| Compound | Symmetry | Case | Theory | Remark | Result |
|---|---|---|---|---|---|
| WRhNi2 | P4/mmm | - | HSE06 | - | density of states within about 0.2 eV of the Fermi level 0.924 states/eV per atom; mean Fermi velocity 2.962 10⁵ m/s; shear modulus (Hill average) 77.91 GPa; Young's modulus (Hill average) 213.9 GPa; elastic constant C11 391.0 GPa; elastic constant C12 226.7 GPa |
| NiCu2Sn4 | R-3m, no. 166 | - | MS0 | - | density of states within about 0.2 eV of the Fermi level 0.385 states/eV per atom |
| Al4Pb | P-3m1, no. 164 | - | r²SCAN-L | - | volume 20.0 Å³/atom |
| TaTiCoIn | P4mm, no. 99 | - | PBEsol+SOC | - | density of states within about 0.2 eV of the Fermi level 0.765 states/eV per atom; largest spin moment on one atom 0.590 μB; largest orbital moment on one atom, in size 0.036 μB |
| CGa4Cl6O | R3m, no. 160 | under 1 GPa | vdW-DF3-opt2 | - | volume 23.7 Å³/atom |
| cesium iodate | R3m, no. 160 | (0001)-plane biaxial strain: -2.4% | r²SCAN | doubtful: two programs disagree under PBEsol | hole mass (harmonic mean over directions) 0.811 m_e |
| AlGaTe2 | Cm | +3% biaxial strain in the (001) plane, other dimensions held | GLLB-SC | - | hole mass (harmonic mean over directions) 0.416 m_e |
| HgZn3S2Se2 | Pmm2 | - | Stillinger-Weber (force field) | without LO-TO splitting | highest zone-center phonon frequency 445 cm-1 |